Simulation summary

Compound	Symmetry	System	Functional	Remark	Result	experimental value
HBr on clean Si0.5Ge0.5(100)-p(2×2) with buckled dimers	-	coverage 0.82 per nm², reacted: split into Br (on Si) and H (on Ge), 1 Br-H bond opened	ωB97M-V//r²SCAN+rVV10	the same calculation in r2SCAN+rVV10 missed its lab check; one random arrangement of the alloy; other products may be lower	energy change on reactive adsorption of the gas-phase molecule (negative if exothermic) -2.64 eV	-
unsupported (100) nanosheet comprising 6 cationic layers of orthorhombic Pca21-ZrO2	-	polar axis ∥ c, adsorbate-free	HSE06 on r²SCAN+rVV10 geometries	not checked against measurements; the k-mesh can miss a band edge	ionisation energy I (mean of top and bottom faces) 8.30 eV; mean electron affinity of the two faces 3.19 eV; theoretical E_gap (counting any surface states) 5.1 eV	-
unsupported (111) nanosheet comprising 5 cationic layers of orthorhombic Pca21-HfO2	-	polar c axis, coverage of 4 H2O per 45 Å² on each face	r²SCAN+rVV10	not checked against measurements	ΔE_bulk of the parent phase relative to the m-phase (P21/c) 44.8 meV per cation	-
acetylacetone (enol) adsorbed on TiN(111), with a full layer of O in the places of the next N	-	coverage 1.08 per nm², intact	vdW-DF2	not checked against measurements; an idealized termination; at best metastable, as a reacted form is lower in r2SCAN+rVV10; a bond of the surface opens	electronic adsorption energy ΔE_ads, exothermic negative -1.56 eV	-
NiAl (nickel monoaluminide)	#221	sheared along [001] on the (110) plane with hydrostatic pressure held at 8 GPa, remaining stresses relaxed, stress and strain referenced to the hydrostatically compressed crystal	GGA-PBEsol	-	shear force per unit deformed area at 1.4% shear strain 1.99 GPa; shear force per unit deformed area at 3.5% shear strain 4.96 GPa; shear force per unit deformed area at 7% shear strain 9.65 GPa; shear force per unit deformed area at 10.5% shear strain 13.6 GPa; shear force per unit deformed area at 14% shear strain 16.7 GPa; shear force per unit deformed area at 17.5% shear strain 18.7 GPa	-
gas-phase reaction SnCl3(NEtMe) → SnCl3(NHMe) + C2H4	-	-	transition-state theory on CCSD(T)//PBE0-D3(BJ)	not checked against measurements	log10 of the first-order rate coefficient at the high-pressure limit, in s⁻¹, at 200 °C -16.9; log10 of the first-order rate coefficient at the high-pressure limit, in s⁻¹, at 300 °C -11.6; log10 of the first-order rate coefficient at the high-pressure limit, in s⁻¹, at 400 °C -7.9	-
Mo (molybdenum)	#229	(210) face, stepped surface with (110) terraces, unreconstructed	GGA-PBEsol	not checked against measurements	work function φ 4.2 eV	Mo (bcc, Im-3m): work function = 4.4 eV (polycrystal)
amorphous InGaZnO4	-	O atom (bonded to 2 In, 1 Ga and 1 Zn; 3.42 Å from the defect) at interstitial H (charge -1; as H on metal; nearest metals In at 1.8 Å, In at 1.9 Å, Ga at 3.1 Å, Ga at 3.2 Å and Zn at 3.4 Å)	LAK on r²SCAN geometries	such values missed their lab check; a learned potential made the glass; usually not the lowest form at this charge; includes a lasting rearrangement of the glass	¹⁷O C_Q -3.01 MHz	-
Pb (lead)	#225	intrinsic SF on (111)	r²SCAN	rough	expansion normal to the fault plane 0.04 Å	-
wz-GaN with a cation-site B concentration of 8.33%	-	σ = 0, monodomain, single SQS configuration, Ga44B4N48	r²SCAN+rVV10	not checked against measurements	piezoelectric modulus e33 0.60 C/m²; piezoelectric modulus e31 -0.39 C/m²; piezoelectric modulus e15 -0.26 C/m²; effective thin-film piezoelectric coefficient e31,f -0.53 C/m²	-
NH3 on Ni-terminated δ-Ni2Si(100), axes b < a < c	-	-	rev-vdW-DF2	this method missed its lab check on binding energies	ΔG_ads (harmonic approximation, 200 °C, 10 Pa) -0.11 eV; ΔG_ads (harmonic approximation, 300 °C, 10 Pa) 0.10 eV; ΔG_ads (harmonic approximation, 400 °C, 10 Pa) 0.32 eV	-
(2×2)-O/Ru(0001) (0.25 ML, hcp hollow)	-	surface Ru atom (bonded to H, O and 9 Ru; 1.1 Å below the adsorbate-free surface's top heavy atom; one of 3 alike) beside reacted SiHMe3 (split into C3H9Si (on O) and H (on Ru)), adsorbed at an areal density of 0.99/nm²	PBEsol ΔSCF on r²SCAN+rVV10 geometries	its lab check passed, but had no case like this; other products may be lower	BE(Ru 3d5/2) relative to the Fermi edge with single-line experimental calibration 280.05 eV; ΔBE(Ru 3d5/2) vs. the substrate peak 0.06 eV	-
molecular N2 at an interstitial site in a-Ga-Zn-O (Ga:Zn atomic ratio 5:1)	-	site beside a cavity, molecular N2 when q = 0, no metal–N bond at either end, n-type limit with EF at the CBM, vs. N2 gas	HSE	a learned potential made the glass; not checked against measurements; without dispersion; one site in one model	E_form, charge state 0 1.11 eV	-
atomic F adsorbed on bare CoSi2(111), ending in a Si-Co-Si trilayer	-	areal density of adsorbates: 0.91 nm⁻²	vdW-DF2	not checked against measurements	electronic adsorption energy ΔE_ads, exothermic negative -4.80 eV; adsorption energy relative to ½ F2 -3.88 eV	-
an isolated pair of neutral Os and Bi atoms	-	lowest electronic state found, head-on collision, by centre-of-mass energy	scalar-relativistic r²SCAN	not checked against measurements	apsis of the collision at 300 eV 1.051 Å; apsis of the collision at 1000 eV 0.797 Å; apsis of the collision at 3000 eV 0.599 Å	-
gaseous CHF=CF	-	name: 1,2-difluorovinyl radical	r²SCAN-D4//ωB97X-D3(BJ)	a ground state's spin is unsure	adiabatic ionization potential 9.88 eV	-
a-Sc2O3	-	reaction Sc-O + H2O → Sc-OH + H-O of one molecule with one Sc-O bond, lowest-lying among such bonds considered	r²SCAN+rVV10	this method missed its lab check on reaction energies; a learned potential made the glass; the search is unsure in glasses with a metal; the attacked bond doesn't fully break	reaction energy relative to the gas-phase molecule and the pristine glass (negative = exothermic) -0.97 eV	-
MoOF4···Si(NH2)(OSiH3)3 reactant complex on the gas-phase pathway to MoO(NH2)F3 + SiF(OSiH3)3	-	singlet; second reactant: a molecular model of an amino group on oxide; surface modeled: silicon oxynitride	PW6B95-D3(BJ)//ωB97X-D3(BJ)	not checked against measurements	ΔH_298 with respect to the isolated reactants -93.1 kJ mol⁻¹	-
oxygen vacancy near the a-Al2O3/a-In3GaZn2O8 interface	-	0.4 Å into the amorphous Al2O3 from interface 2, total charge +1, reaction: H in the O vacancy → the vacancy + H on a nearby anion	HISS	one path at one site in one model; the products have a lower arrangement; not checked against measurements	activation energy of the reverse reaction 0.52 eV; energy of reaction (final minus initial state) 1.26 eV	-
Sc-substituted wurtzite GaN (33.3% of all cation sites) with substitution limited to every second c-plane cation layer	-	stress-free Ga32Sc16N48 supercell, coherent polarization reversal via the layered hexagonal structure	r²SCAN+rVV10	-	transition-state volume per cation 23.42 Å3; c/a ratio at the transition state 1.301; theoretical E_gap (at the transition state) 1.3 eV	-
β-Ga2O3 (C2/m) with Sn on 4.17% of the Ga sites (1.6×10²¹ cm⁻³)	-	periodic array of neutral dopants, site beside 6 O, at the undoped r2SCAN lattice, site symmetry m, no spin-orbit coupling	HSE06 on r²SCAN geometries	this method missed its lab check	rigid-band optical effective mass of the undoped host along the a axis at the same electron density 0.482 mₑ; b-axis optical effective mass of the pure host with the Fermi level rigidly shifted to give the same electron density 0.460 mₑ; optical effective mass perpendicular to the ab plane of the undoped host in the rigid-band approximation at the same electron concentration 0.457 mₑ	-
reaction Co(CH3CH(CH2)CH3)Cl* + H* → CoCl* + CH3CH(CH3)CH3* on Al/Co-terminated CoAl(110)	-	-	harmonic transition-state theory on RPBE//rev-vdW-DF2	the program warned about an electronic state	log10 of the forward rate constant in s⁻¹ at 200 °C, per site at unit coverages 9.0; log10 of the forward rate constant in s⁻¹ at 300 °C, per site at unit coverages 9.9; log10 of the forward rate constant in s⁻¹ at 400 °C, per site at unit coverages 10.6; lg(k_rev/s⁻¹) at 300 °C, site-normalised, unit coverages 1.4	-
bare Cu2O(111) surface	-	ordered monolayer of the amine C12H27N (R-NH2 → RNH2*, R = dodecyl), 4.84 molecules per square nanometre, with 3 in the computational cell	BEEF-vdW on rev-vdW-DF2 geometries	this kind of calculation missed its lab check; such changes were mostly too negative; a non-stoichiometric surface may be more stable; not every molecule is bonded to the surface; includes a rearrangement of the surface	work function shift ΔΦ on coating (vacuum-level step, excluding band bending) -2.35 eV	-
NO(ads) on TiSi2(021) (C49 structure, Si termination, a < c < b)	-	-	rev-vdW-DF2	this method missed its lab check; the surface itself rearranges	adsorbate binding energy (negative = attractive) -2.73 eV; formation energy taking NH3(g), H2O(g) and H2(g) as reference states 1.49 eV	-